Computed values

At the DFT-HSE06 level, CdLi2Se2SiTe2 (C2) shows a calculated smallest direct gap of 2.469 eV and a hole mass (harmonic mean over directions) of 1.126 m_e.

At the DFT-HSE06 level, AlCuIrZr (F-43m) shows an elastic constant C44 of 40.26 GPa, a Poisson's ratio (Hill average) of 0.406, a longitudinal speed of sound in a polycrystal of 4.738 km/s, a transverse speed of sound in a polycrystal of 1.887 km/s and an elastic Debye temperature of 255.1 K.

At the optB86b-vdW level, FeIr7 (Fm-3m) (remark: not the ground state) shows a density of states within about 0.2 eV of the Fermi level of 1.081 states/eV per atom, a spin polarisation near the Fermi level of 27.53 % and a largest spin moment on one atom of 2.738 μB.

According to PBEsol+D3(BJ), rock-salt burnt lime (Fm-3m) (remark: doubtful: it includes the strain energy of another functional's geometry) has an energy of formation of -3.16 eV/atom. In experiments on it, the formation enthalpy is -635.5 kJ/mol (298.15 K).